Calculated properties

ZnO, substitutional chromium on the zinc site (Cr_{Zn}), +2 charge state with 2 unpaired e⁻
functional: DFT-r2SCAN
on-site force constant of Cr along the softest direction: 26.5 eV/Å²
Cr self-force constant in the principal direction of intermediate stiffness: 29.0 eV/Å²
on-site spring constant k_max of chromium in the direction of greatest stiffness: 29.0 eV/Å²